Crystal; System; Theory; Remark; Result
the gas-phase dissociative electron attachment e⁻ + Se(NH2)(NHtBu) → Se(NHtBu) + NH2⁻; -; r2SCAN-D4//ωB97X-D3(BJ); not checked against measurements; minimum energy thermochemically required for the reaction at 0 K 1.50 eV
Co(0001) (clean surface); "surface Co atom (bonded to 9 Co, and to N and C of the adsorbate; 0.2 Å above the adsorbate-free surface's top heavy atom) beside the adsorbed product of the step NMe2* → MeN=CH2* + H* (earlier: NMe2 is adsorbed alone), surface coverage 1.19 nm⁻²"; r2SCAN ΔSCF on r2SCAN+rVV10 geometries; "its lab check passed, but had no case like this; the product may have lower forms; about the mean of a spin-split line"; "binding energy offset of the cobalt 2p3/2 photoemission peak from the substrate's own peak 0.04 eV; initial-state contribution to the substrate-referenced cobalt 2p3/2 binding-energy shift -0.08 eV; ΔBE_final(Co 2p3/2) vs. substrate peak 0.12 eV"
interstitial N at the coincidence interface of tetragonal MoSi2(110) with TiN(001); one solute atom per 1.06 nm², matched at 6:12 surface cells, rotated by 1.7°, TiN strained by 2.7% and -3.8%; PBEsol; "the same calculation in r2SCAN missed its lab check; an idealized interface, with no sites tried inside the TiN"; solute-induced change in the work of separation per solute atom in the Rice-Wang model, solute on the TiN side after fracture (negative = embrittling) 1.75 eV
Cl_O defect in amorphous InGaZnO4 with a low mass density of 5.24 g cm⁻³; -; HSE06; "a learned potential made the glass; not checked against measurements"; standard deviation over sites of the Fermi level, counted upwards from the conduction band minimum, at which the ion takes two electrons and parts into a neutral O vacancy and a distant ion (charge +1) 0.19 eV